Simulation summary

[r2SCAN] C54 TiSi2 with B substituted on Si sites at the (101) twin boundary, in place of one silicon atom 1.1 Å off the boundary plane, one impurity atom per 0.80 nm², indexed with a < b < c (remark: not checked against measurements; the solute relaxes over 1 Å off that site): segregation energy relative to a substitutional site in bulk TiSi2 (negative = favorable segregation) = -0.27 eV